First-principles data

DFT-r2SCAN predicts that the (11-20) surface of Ti2Co3Al2 (R3m) (5.5 Å film) (remark: doubtful) has a magnetic moment of 0.36 μB per atom. EAM (force field) gives L12 TiAl3 (Pm-3m) a volume of 16.6 Å³ per atom. r2SCAN+D3(BJ) gives As substituting for O (next to 1 Sn) in Ruddlesden-Popper Ba2SnO4 (I4/mmm) (1 in 20) (remark: doubtful: it includes the strain energy of another functional's geometry) a substitution energy of 6.37 eV. DFT-r2SCAN predicts that a substitutional gallium impurity at the copper site in stannite-type Cu₂HgSnTe₄ (1 out of 10) has a lattice constant a of 6.276 Å, a lattice constant c of 12.55 Å, a mean distance from the doped site to its 4 nearest neighbours of 2.677 Å and a change in volume per atom of 2.064 %. DFT-PBEsol gives Pd substituting for Rh (next to 12 Rh) in YRh7 (Fm-3m) (1 in 28) a substitution energy of 0.28 eV. DFT-HSE06 gives Ra₂SrPo₃ (P3̄m1, no. 164) (remark: doubtful: it includes the strain energy of another functional's geometry) a formation energy of -1.69 eV per atom. rev-vdW-DF2 gives a (110)-oriented surface of TaPt₂ (I4/mmm, no. 139) (11.9 Å slab) (remark: doubtful: it includes the strain energy of another functional's geometry) a surface energy of 2.11 J/m². OFR2 predicts that a neutral phosphorus-on-arsenic antisite in La₈As₃PSe₄ (R3̄m, no. 166) (32 atoms per supercell) has a density of states within about 0.4 eV of the Fermi level of 0.443 states/eV per atom. HISS gives a neutral iodine vacancy defect (next to 6 Cs) in Cs₃MnI₅ (I4/mcm, no. 140) (36 atoms per supercell) a computed widest gap near the Fermi level of 4.509 eV, a net spin moment of the cell of 21 μB and a largest spin moment on one atom of 4.683 μB. rVV10 gives TaMo₃SeS₅Te₂ (Cm, no. 8) a formation energy of -0.75 eV per atom. DFT-HSE06 predicts that a neutral hydrogen vacancy defect (site 1 of 3) in KH₃O₂ (P2₁/c, no. 14) (24 atoms per supercell) has a computed widest gap near the Fermi level of 3.313 eV, a computed gap between filled and empty levels of 3.313 eV, a net spin moment of the cell of 1 μB and a largest spin moment on one atom of 0.290 μB. DFT-r2SCAN predicts that a substitutional gallium impurity at the boron site (site 2 of 2) in Al₂B₃N₅ (Imm2, no. 44) (1 out of 15) has a lattice constant a of 2.788 Å, a lattice constant b of 13.90 Å, a lattice constant c of 4.013 Å, a mean distance from the doped site to its 4 nearest neighbours of 1.887 Å and a change in volume per atom of 2.817 %. DFT (LDA) predicts that a (110)-oriented surface of RuNi₄ (I4/m, no. 87) (11.9 Å slab) (remark: doubtful: it includes the strain energy of another functional's geometry) has a surface energy of 3.25 J/m². DFT-HSE06 gives a (010)-oriented surface of Mg₂Pd₃Zn₄ (C2/m, no. 12) (7.8 Å slab) (remark: doubtful: it includes the strain energy of another functional's geometry) a surface energy of 1.20 J/m². r2SCAN+D3(BJ) gives a substitutional phosphorus impurity at the sulfur site (site 3 of 4) in NbS₂ (P6̄m2, no. 187) (1 out of 24) a density of states within about 0.4 eV of the Fermi level of 0.691 states/eV per atom. SevenNet-0 (machine-learned potential) gives a substitutional zinc impurity at the indium site in Sr₂MgIn₂ (P4/mbm, no. 127) (1 out of 12) a substitution energy of 0.42 eV. DFT (LDA) gives Cr substituting for Mo (site 1 of 3) in Mo3SnS7Te (P3m1) (1 in 9) (remark: doubtful: it includes the strain energy of another functional's geometry) a substitution energy of 1.29 eV. DFT-r2SCAN gives SiP (Pnnm) a median energy of the optical transitions of 4.203 eV. DFT-PBEsol predicts that a (112̄0)-oriented surface of CaMgAu₂ (R3̄m, no. 166) (4.7 Å slab) has a surface energy of 0.81 J/m². AM05 gives the (010) surface of Pd2AsTe (P21/c) (6.4 Å film) a work function of 4.76 eV. DFT-r2SCAN gives a neutral indium vacancy defect (next to 1 N) in In₅NAs₄ (I4̄, no. 82) (30 atoms per supercell) a largest shift of a host atom of 1.345 Å. DFT-r2SCAN predicts that a neutral zinc vacancy defect in BaAuZn₂Ge (I4mm, no. 107) (25-atom cell, μi = μi(pure element)) has a formation energy of 0.74 eV. r2SCAN+D3(BJ)-ATM predicts that Mg₁₄YSn (Amm2, no. 38) has a density of states within about 0.4 eV of the Fermi level of 0.438 states/eV per atom. DFT-HSE06 predicts that the (010) surface of Sn2Ge3Se4Te (Cm) (6.1 Å film) has a computed smallest direct gap of 1.331 eV. vdW-DF2 gives a substitutional bromine impurity at the chlorine site in SrH₄O₂Cl₂ (C2/c, no. 15) (1 out of 8) (remark: doubtful: it includes the strain energy of another functional's geometry) a substitution energy of 0.55 eV. DFT-PBEsol predicts that a film, in (101̄0) orientation, of Sr₂Zn₆Ga₃ (~13 Å thick, indexed on the ordered crystal's axes, outermost Ga replaced by Al) has a computed band gap of 0.00 eV. DFT-r2SCAN gives ZrTi₇Au₂Ag₂ (I4mm, no. 107) a volume of 17.6 Å³ per atom. vdW-DF-cx gives TaWIr₃Co₃ (Amm2, no. 38) a magnetic moment of 0.00 μB per atom. rVV10 predicts that a neutral germanium vacancy defect (site 1 of 2) in GeC (P2/m, no. 10) (32-atom simulation cell, Ge-rich chemical potentials) has a formation energy of 2.03 eV. DFT-HSE06 predicts that a (110)-oriented surface of Co₃Zn (P4/mmm, no. 123) (5.3 Å slab) (remark: doubtful: the cells may be in different spin or electronic states, so their differences needn't come from the stated change) has a density of states within about 0.2 eV of the Fermi level of 0.252 states/eV per atom, a spin polarisation near the Fermi level of -8.12 % and a largest spin moment on one atom of 2.054 μB. PET-MAD-S 1.6 (machine-learned potential) gives In₆NSbP₂As₂ (Cm, no. 8) a longitudinal speed of sound in a polycrystal of 4.194 km/s, a transverse speed of sound in a polycrystal of 2.201 km/s and an elastic Debye temperature of 247.6 K. DFT-HSE06 predicts that a (100)-oriented surface of ordered Si₁.₅Ge₀.₅C (Pmn2₁, no. 31) (4.7 Å slab) has a computed band gap of 0.00 eV.